Computed values

According to DFT (r2SCAN), Bi2O7Sr2 (100) (Imma) has an ionization energy of 5.9 eV.
At the r²SCAN+U level, CuFeCrO3 (P21/m) (remark: the magnetic order is undecided) shows a largest atomic moment of 3.41 μB, a magnetisation of 0.27 T and a lead of parallel spins over the best other order of -24 meV per magnetic atom.
According to r²SCAN+rVV10, Ag3LaO5Sn (P2_1/c) has a net magnetic moment of 0.0 μB/atom.
According to DFT (r2SCAN), LiSiON (Pca21) has a density of 2.76 g/cm³, an energy above competing phases of -15 meV/atom and a cohesive energy of 5.51 eV/atom.
At the DFT (r2SCAN) level, Co3O12RbRu4 (Im-3) shows a formation energy of -1.2 eV/atom.
According to DFT (r2SCAN), Al2RuSi (Pna2_1) has a net magnetic moment of 0.0 μB/atom.
At the DFT (r2SCAN) level, MgO3Ta (R32) shows a calculated least direct gap of 0.91 eV.
According to r²SCAN+U+rVV10, F2SeV (I4/mmm) has a calculated band gap of 1.2 eV.
At the DFT (r2SCAN) level, ScGaSiO5 (Pnma) shows a density of 3.77 g/cm³, an energy above competing phases of 48 meV/atom and a cohesive energy of 6.19 eV/atom.
At the DFT (r2SCAN) level, CuFe3Pt4 (P4/mmm) shows a formation energy of -0.3 eV/atom.
According to r²SCAN+U, Ni2O4Sr (P2_1/m) has a bulk modulus of 130 GPa.
At the PBEsol+DMFT at 600 K with a fixed double counting level, Nb3S6Ti (Cmc2_1) (double counting: fixed, bands: pbesol, kelvin: 600) shows a magnetic ions' share of the states at the poorer edge of the gap by DMFT, taken as 0 if there is no gap or a wide band sets it of 0.00 %.